Computed values

Ti3VC3N (R3m, rhombohedral) | PET-OMat-S (machine-learned potential) | shear modulus (VRH average) 174.1 GPa | Hill-averaged Young's modulus 426.6 GPa | stiffness matrix element C11 482.1 GPa | stiffness matrix element C12 139.9 GPa | stiffness matrix element C13 154.7 GPa | stiffness matrix element C33 468.8 GPa
ordered ScTa0.5Nb0.5O4 (C2, monoclinic) | SevenNet-0 (machine-learned potential) | shear modulus (VRH average) 52.15 GPa | Hill-averaged Young's modulus 138.3 GPa | largest normal-mode wavenumber at the simulation cell's Brillouin-zone center 775.0 cm⁻¹ | E_mix (ref. ScTaO4 and ScNbO4, both C2/c) 0.708 meV/atom | Poisson's ratio (Voigt–Reuss–Hill average) 0.326 | aggregate compressional wave velocity V_P 5.832 km s⁻¹